DFT results

1. hexagonal zinc metatitanate: the RPA on formation and cohesion (on r2SCAN's orbitals) cohesive energy in the random-phase approximation 5.23 eV per atom
2. hexagonal MgRh6Ge3P (space group P-6m2): r2SCAN computed energy band gap 0.0 eV
3. tetragonal Fe8Si (space group I4/mmm): r2SCAN energy of the lowest non-altermagnetic order relative to the lowest altermagnetic order -284.8 meV per magnetic atom
4. cubic IrSbTe (space group P213): a photovoltaic cell's simulation (drift-diffusion, with HSE06's gap and AMSET on r2SCAN's bands) power conversion efficiency under lamp illumination 9.4 %, PV cell fill factor in lamplight 63 %, Jsc/Pin under the lamp 423 mA/W, Voc (lamp illumination) 0.35 V